Calculated properties

* Zr3CuPtNiAl3 [P-6]: DFT (LDA) (remark: doubtful: it includes the strain energy of another functional's geometry) enthalpy of formation -0.74 eV atom⁻¹
* ordered Zn₀.₂₅Cd₀.₇₅Sb₂ [P1, #1]: PBEsol+D3(BJ) (remark: doubtful: it includes the strain energy of another functional's geometry) enthalpy of formation 0.17 eV atom⁻¹
* CuAg₂Si [P4/mmm, #123]: DFT (r2SCAN) enthalpy of formation 0.29 eV atom⁻¹
* ordered Rb₂S₀.₅Se₀.₅ [P4/mmm, #123]: PET-OMat-S (machine-learned potential) enthalpy of formation -1.03 eV atom⁻¹
* CsGeH3 [R3m]: DFT (r2SCAN) enthalpy of formation -0.20 eV atom⁻¹
* ZnCd₂S₂Te [Imm2, #44]: DFT (LDA) enthalpy of formation -0.58 eV atom⁻¹
* BeCaPH [P3m1, #156]: DFT (r2SCAN) enthalpy of formation -0.89 eV atom⁻¹
* Bi₂Ni₂YMg [P3̄m1, #164]: PET-OMat-S (machine-learned potential) enthalpy of formation -0.29 eV atom⁻¹
* Ga₂BP₃ [P3m1, #156]: PET-OMAD-S (machine-learned potential) enthalpy of formation -0.20 eV atom⁻¹
* AlZn₂SrSi [Imm2, #44]: r²SCAN+rVV10 enthalpy of formation -0.37 eV atom⁻¹
* Cu₃Rh [Cmmm, #65]: DFT (PBEsol) enthalpy of formation 0.04 eV atom⁻¹
* HfTlS₂Cl [P2₁/m, #11]: DFT (PBEsol) enthalpy of formation -1.35 eV atom⁻¹